Simulation summary

When wurtzite GaN with B on 12.5% of the cation sites (stress-free, one quasi-random Ga42B6N48 cell, uniform polarization reversal through the layered hexagonal structure) is calculated with DFT-r2SCAN (remark: not checked against measurements), the energy barrier for polarization reversal is 405.4 meV per formula unit and the energy difference between the reversed and initial states at fixed dopant positions is 1.2 meV per formula unit.

When an O atom (bonded to 1 In and 3 Zn at 1.93 to 2.22 Å) in amorphous indium-zinc oxide (2:1 In:Zn) (defect-free, melt-quenched sample 1) is calculated with r²SCAN with semicore states (remark: such values missed their lab check; a learned potential made the glass), the ¹⁷O quadrupolar coupling constant C_Q is -2.46 MHz.

We ran RPBE ΔSCF on r²SCAN+rVV10 geometries on a C atom (bonded to 3 H and C; one of 2 alike) of intact adsorbed acetone on Ir(111)-(2×2)-O (θ = 1/4, fcc sites) (adsorption density 0.98 nm⁻²) and found that its binding energy of the C 1s photoemission line (zero at the Fermi level, calibrated using one measured line) is 284.75 eV.

We ran HSE06-D3//r²SCAN+rVV10 on atomic Cl adsorbed on Ge(100)-(2×1), with one Cl on each dimer atom (0.78/nm² coverage) (remark: not checked against measurements; a self-trapped state could be lower; the gap nearly closes, so it's sensitive to the cell and method; a bond of the surface opens) and found that its adsorption energy (negative if bound) is -1.35 eV and its E$_{ads}$ (vs. ½ Cl$_2$) is -0.04 eV.

When the formation of CH$_4$* and Al* from Al(CH$_3$)* and H* on the Al-terminated Al$_3$Ta (110) facet is calculated with harmonic transition-state theory on RPBE//rev-vdW-DF2 (remark: a lower minimum lies just before the saddle), the log₁₀(k$_1$/s⁻¹), forward step, per site with θ = 1 for each adsorbed reactant, T = 200 °C is -2.5, the log₁₀(k$_1$/s⁻¹), forward step, per site with θ = 1 for each adsorbed reactant, T = 300 °C is 0.2 and the log₁₀(k$_1$/s⁻¹), forward step, per site with θ = 1 for each adsorbed reactant, T = 400 °C is 2.0.

When the reaction SiCl3CH3* → CH3* + SiCl3* on Ru/Si-terminated CsCl-type RuSi(110) is calculated with rev-vdW-DF2 (remark: not checked against measurements), the reaction energy for separately adsorbed reactants and products is -0.41 eV.

When the gas-phase ion-pair formation e⁻ + CoMe2 → CoMe⁺ + CH3⁻ + e⁻ is calculated with B2GP-PLYP-D3(BJ)//ωB97X-D3(BJ) (remark: not checked against measurements), the 0 K thermochemical limit for the reaction is 9.64 eV.

When a freestanding (010)-oriented monoclinic HfO$_2$ (P21/c) thin film with a thickness of 6 cation layers (with 1 adsorbed HF per face in a 26 Å² surface unit cell) is calculated with r²SCAN+rVV10 (remark: not checked against measurements), the mean cation–anion bond length in cation layer 1 (numbered from the surface, average of the two faces) is 2.101 Å, the mean cation–anion bond length in cation layer 2 (numbered from the surface, average of the two faces) is 2.123 Å and the mean cation–anion bond length in cation layer 3 (numbered from the surface, average of the two faces) is 2.125 Å.

We ran RPBE//rev-vdW-DF2 on the reaction 3 Ir(CH2CHCH2)3(g) + 10 SiH2I2(g) → Ir3Si5(s) + 5 SiI4(g) + 9 CH3CHCH2(g) + 11/2 H2(g) (remark: this method missed its lab check, putting depositions too far uphill) and found that its electronic energy change of the reaction, ΔE is -12.10 eV, its thermodynamic driving force as ΔG of reaction at 200 °C, each gas at 1 bar is -15.84 eV, its thermodynamic driving force as ΔG of reaction at 300 °C, each gas at 1 bar is -16.68 eV and its thermodynamic driving force as ΔG of reaction at 400 °C, each gas at 1 bar is -17.52 eV.

We ran r²SCAN ΔSCF on r²SCAN+rVV10 geometries on a surface Si atom (bonded to 3 Si, and to B of the adsorbate; 0.3 Å below the adsorbate-free surface's top heavy atom) beside reacted BCl3 (split into BCl2 (on Si) and Cl (on Si)) on bare Si(100), with buckled dimers (p(2×2)) (coverage 0.85 per nm²) (remark: its lab check passed, but had no case like this; other products may be lower) and found that its Si 2p3/2 BE (vs. E$_{vac}$ of the adsorbate-free surface, one-point calibration to experiment) is 104.37 eV, its ΔE$_B$(Si 2p3/2) relative to the substrate line is 0.12 eV, its initial-state contribution to the Si 2p3/2 core-level shift relative to the substrate peak is -0.04 eV and its final-state component of the Si 2p3/2 CLS (referenced to the substrate line) is 0.16 eV.

We ran r²SCAN ΔSCF on r²SCAN+rVV10 geometries on an N atom (in C10H31N5Ta; bonded to H, 2 C and Ta; donating an H bond to O) of reacted Ta(NMe2)5 (turned into C10H31N5Ta (with H from the slab, on Ga and O)) on amorphous InGaZnO$_4$ surface with OH at an areal density of 6.9 nm⁻² (adsorption density 0.86 nm⁻²) (remark: not checked against measurements; one small patch, and a learned potential made the glass; the surface is metastable, as it has a lower form; other products may be lower) and found that its core-level N 1s binding-energy shift (relative to N bonded to 2 C and Ta in gaseous Ta(NMe2)5, the mean over its unlike such atoms) is 1.00 eV, its initial-state part of the N 1s shift (relative to N bonded to 2 C and Ta in gaseous Ta(NMe2)5, the mean over its unlike such atoms) is 1.47 eV and its final-state (screening) part of the N 1s shift (relative to N bonded to 2 C and Ta in gaseous Ta(NMe2)5, the mean over its unlike such atoms) is -0.47 eV.

We ran r²SCAN+rVV10 with HSE06 band edges on a $\mathrm{Ru_{As}}$ center in monoclinic arsenic telluride (at the 4i position with 6 Te nearest neighbours, average bond length 2.87 Å, under the growth conditions giving the lowest formation energy, Δμ(Ru) = -1.46 eV, Δμ(As) = -0.02 eV vs. the elemental references) (remark: not checked against measurements) and found that its formation energy E$_f$ of the defect with charge 0 for a Fermi level at the top of the valence band is 1.12 eV and its formation energy E$_f$ of the defect with charge -1 for a Fermi level at the top of the valence band is 1.47 eV.

We ran optB88-vdW//rev-vdW-DF2 on the reaction CH$_2$N(a) → CH$_2$(a) + N(a) on PtSi(011), Si termination, b < a < c axis convention (remark: the same calculation in rev-vdW-DF2 missed its lab check; the surface itself rearranges; a much lower path may exist) and found that its E$_{TS}$ − E$_{IS}$, with the adsorbed reactant as initial state is 2.19 eV.

When the reaction [C11H19O2]* + Ru(EtCp)2 → EtCp* + [C11H19O2]Ru(EtCp) (Ru(EtCp)2 = bis(ethylcyclopentadienyl)ruthenium) at a full inhibitor layer of 2,2,6,6-tetramethyl-3,5-heptanedione (enol) (bound by Hthd + NH2* → C11H19O2* + NH3; 1.7 per nm²), less one molecule per cell, on amorphous Si$_3$N$_4$ with 4.3 NH$_2$ and 4.3 NH per 100 Å² of surface (1.16 nm² periodic slab model) is calculated with rev-vdW-DF2//r²SCAN+rVV10 (remark: not checked against measurements; from a constrained structure, not a true saddle; its edge-sharing tetrahedra may be unusually reactive; one patch of a glass that a learned potential made; the reference layer relaxed to a lower form; the slab has a lower form), the transition-state energy relative to the separated reactants is 6.31 eV.

When the dissociation step *Ti(NH$_2$)(HI)I$_2$ → *Ti(NH$_2$)I$_2$ + *HI on the (100) facet of TiN terminated by both N and Ti is calculated with rev-vdW-DF2 (remark: this method puts whole depositions too far uphill; a bond is so stretched that an adsorbate may be little more than its pieces), the reaction energy for separately adsorbed reactants and products is 0.11 eV.

We ran ωB97M-V//ωB97X-D3(BJ) on the gas-phase dissociative ionization e⁻ + Mn(MeCp)(CO)2 → Mn(CO)2⁺ + MeCp + 2 e⁻ (remark: not checked against measurements; a ground state's spin is unsure) and found that its 0 K thermochemical limit for the reaction is 9.86 eV.